DFT results

- underdense amorphous InGaZnO4 of density 4.75 g/cm³, O atom (bonded to 2 In and 1 Ga; 3.50 Å from the defect) at an O vacancy (charge 0; the missing O was bonded to 3 In; nearest metals In at 1.9 Å, In at 2.0 Å, In at 3.0 Å, Zn at 3.3 Å and In at 3.6 Å): LAK on r2SCAN geometries (remark: such values missed their lab check; a learned potential made the glass) ¹⁷O NMR quadrupolar coupling parameter C_Q 4.21 MHz